First-principles data

compound, symmetry, functional, electronic contribution to the dielectric constant
KTlCl₂, #139, r2SCAN, 3.74
ordered Rb₀.₅Na₀.₅NbO₃, #146, r2SCAN, 4.88
SbO(PO4), C2/c, r2SCAN, 3.05
RbNaSnF₆, #60, r2SCAN, 2.00